Computed values

Rh2Pt8Sb (C2/m, #12); r²SCAN; average volume of rhodium atoms by Bader partitioning: 13.7 Å3; average volume of platinum atoms by Bader partitioning: 16.1 Å3; average volume of antimony atoms by Bader partitioning: 14.4 Å3